HfTi3C3N (R3m), Na substituting for Hf, 1 in 4 by r2SCAN meta-GGA -> a-axis lattice constant 3.098 Å, c 30.50 Å, mean dopant–neighbour distance over the 6 closest atoms 2.318 Å, per-atom volume change ΔV/V0 -0.263 %
ZrPdIn2 (P4/mmm) by DFT (PBEsol) -> atomic volume 19.2 A^3/atom
zinc-blende gallium(III) phosphide (F-43m), Se replacing Ga (Se(Ga)), Se doping level: 6.25% by r2SCAN meta-GGA -> calculated largest gap near EF 0.509 eV, calculated electronic gap between occupied and empty levels 0.396 eV [expt.: GaP (F-43m): band gap = 2.24 eV (p-type)]
Hf3Ti3Ge2Si (P-62m) by PET-OMat-S (machine-learned potential) -> E_f -0.71 eV/atom
ordered Zr0.75Ti0.25N (P-1), P replacing N (P(N)) (next to 1 Ti and 5 Zr), 1/16 substitution by SevenNet-l3i5 (machine-learned potential) -> substitution energy E_sub 2.35 eV
Heusler HfNi2Al (Fm-3m), (110) surface, 4.3 Å film by CHGNet 0.3.0 (machine-learned potential) -> surface energy 1.16 J m-2
RhSn4 (Ccce), (110) face, 5.5 Å thin film by HSE06 hybrid DFT -> work function φ 4.49 eV
HfNb4N5 (I4/m), (100) face, 7.0 Å thin film by DFT (PBEsol) -> surface energy 2.00 J m-2
antifluorite magnesium methanide, (110) face, 11.5 Å thin film by SCAN -> VBM depth below vacuum 4.10 eV
ordered ScAgHf0.5Zr0.5S4 (C2/m) by DFT (PBEsol) -> directional harmonic mean hole mass ⟨1/mh*⟩⁻¹ 0.317 m0, ΔE_mix vs. Imma ScAgZrS4 and Imma ScAgHfS4 0.058 meV atom⁻¹
NbWB (Cmcm) by PET-OMAD-S (machine-learned potential) -> Hill shear modulus 140.9 GPa, aggregate Young's modulus Y (VRH) 357.1 GPa, Voigt-Reuss-Hill Poisson ratio ν_VRH 0.268, polycrystalline longitudinal elastic wave velocity vl 5.955 km s⁻¹, S-wave velocity of the polycrystalline material 3.355 km s⁻¹, elastic Debye temperature θD 476.0 K
Ca4CdCu3O8 (I4/mmm) by r2SCAN meta-GGA -> density of states N(E) averaged over approximately EF ± 0.4 eV 0.142 states/eV per atom, ΔE_mix vs. P4/mmm CaCuO2 and P4/mmm CaCdO2 0.411 meV atom⁻¹
Cd5ZnS4Se2 (Pmm2) by Stillinger-Weber (force field) -> K0 62 GPa
BaPb2C2O6F2 (R-3m), sheet, 3 layers by rVV10 -> energy of cleavage 0.57 J m-2
Ta16V2N9 (Cm), far pair by r2SCAN+SOC -> density of states N(E) averaged over approximately EF ± 0.4 eV 0.390 states/eV per atom, pairwise interaction energy ΔE_int (positive = repulsive) -0.043 eV
HfZrGe2 (R-3m), neutral Hf vacancy, 52-atom cell, from the pure elements by DFT (PBEsol) -> formation enthalpy 3.95 eV
Sr3Al2Sn2 (Immm), (100) face, 11.1 Å thin film by HSE06 hybrid DFT (remark: doubtful: it includes the strain energy of another functional's geometry) -> surface energy 0.91 J m-2
CuZnTe2 (P3m1) by r2SCAN meta-GGA -> atomic volume 26.7 A^3/atom
La2Rh2Au (P2/m) by r2SCAN meta-GGA -> density of states N(E) averaged over approximately EF ± 0.4 eV 0.585 states/eV per atom, Hill shear modulus 17.98 GPa, aggregate Young's modulus Y (VRH) 50.37 GPa, Voigt-Reuss-Hill Poisson ratio ν_VRH 0.401, polycrystalline longitudinal elastic wave velocity vl 3.337 km s⁻¹, S-wave velocity of the polycrystalline material 1.359 km s⁻¹
Pt3NiAl5 (P3m1), (11-20) surface, 8.3 Å film by r2SCAN meta-GGA -> surface energy 1.48 J m-2
In6P4AsSb (C2), neutral P monovacancy (V(P)) (site 1 of 4), 36-atom simulation cell by DFT-LDA -> calculated electronic gap between occupied and empty levels 0.000 eV
LaRuGe (P4/nmm), (100) face, 8.6 Å thin film by r2SCAN+SOC -> work function φ 3.23 eV
Hf3Ir3Co3Al2In (Imm2) by r2SCAN meta-GGA -> K0 191 GPa
MgScNi (P4/mmm), (110) surface, 9.0 Å film by r2SCAN meta-GGA -> average distance from each atom to its closest neighbor 2.637 Å, film thickness (nucleus to nucleus) 6.959 Å, minimum distance between any two atoms 2.447 Å